Simulation summary

With DFT-PBEsol, we obtain for hexagonal AlNbTi2C2 (space group P6_3/mmc, #194) a ρ of 5.19 g cm⁻³ and a N(EF) of 0.39 per eV per atom.
With r2SCAN+rVV10, we obtain for the (100) face of monoclinic Bi2OF4 (space group P2_1/m, #11) an ionization energy of 7.15 eV.